Simulation summary

According to DFT (LDA), a neutral S vacancy (next to 3 Cu and 1 In) in CuInS2 [R3m] (28-atom cell, from the pure elements) (remark: doubtful: it includes the strain energy of another functional's geometry) has a formation energy of 1.59 eV.

At the DFT (r2SCAN) level, Y₃PbC [Pm3̄m, #221] shows a bulk modulus of 83 GPa.

According to r2SCAN+rVV10, a neutral Znᵢ center in ZnCr₂Te₄ [Fd3̄m, #227] (calculated in a cell of 28 atoms) has a density of states within about 0.4 eV of the Fermi level of 0.247 states/eV per atom, a spin polarisation near the Fermi level of 90.97 %, a net spin moment of the cell of 25.95 μB and a largest spin moment on one atom of 3.543 μB.

At the HISS+SOC level, the IrPtSi(1 1 0) surface [F4̄3m, #216] (film thickness 8.0 Å) shows a density of states within about 0.2 eV of the Fermi level of 0.361 states/eV per atom.

According to DFT-PBEsol, the La₂CoSi(112̄0) surface [R3m, #160] (film thickness 10.1 Å) has a density of states within about 0.2 eV of the Fermi level of 0.976 states/eV per atom.

At the hybrid DFT (HSE06) level, the Au₅Ga₂Ge₂(1 0 0) surface [C2/m, #12] (film thickness 10.7 Å) (remark: doubtful: it includes the strain energy of another functional's geometry) shows a surface energy of 0.61 J/m².

At the DFT-PBEsol level, a Ge(P) center (next to 4 Ga) in ordered In₀.₂₅Ga₀.₇₅P [Amm2, #38] (site fraction 1/16) shows a substitution energy of 1.29 eV.

According to GAM, a thin film exposing the (110) face of ZrTaRu (thickness ≈ 11 Å, Rh substituted for the outermost Ru) has a density of states within about 0.2 eV of the Fermi level of 0.868 states/eV per atom.

At the DFT (r2SCAN) level, an Ir(Ge) center in β-germanium nitride (site fraction 1/18) (remark: doubtful: two programs disagree under PBEsol) shows a substitution energy of 4.54 eV.

At the GAM level, N substituting for S (4-fold site) in Pd3S8 [R-3] (1 in 24) (remark: doubtful: it includes the strain energy of another functional's geometry) shows a substitution energy of 1.60 eV.

According to DFT-PBEsol, a neutral Al-on-Au antisite in Sr2Au2Al [Fdd2] (30-atom cell) has a density of states within about 0.4 eV of the Fermi level of 0.582 states/eV per atom.

According to HISS, YSc₃Al₂N₆ [P2/m, #10] has a calculated widest gap near the Fermi level of 1.984 eV and a calculated gap between filled and empty levels of 1.984 eV.

According to DFT-PBEsol, an In(Sn) center (site 2 of 4) in Au₅GaSn₄ [P1, #1] (site fraction 1/12) has a substitution energy of -0.02 eV.

According to r2SCAN+SOC, a Sc(Ca) center in CaTiNbIr₂ [I4̄m2, #119] (site fraction 1/5) (remark: doubtful: it includes the strain energy of another functional's geometry) has a substitution energy of 0.03 eV.

According to DFT (r2SCAN), PtAu4Cu5 [P4/mmm] has a volume of 14.3 Å³ per atom.

According to DFT (r2SCAN), Ag₃Pt₄ [I4/mmm, #139] has a density of 16.31 g/cm³, a mean distance to the nearest neighbour of 2.791 Å and a mean distance from Pt to its 8 nearest neighbours of 2.786 Å.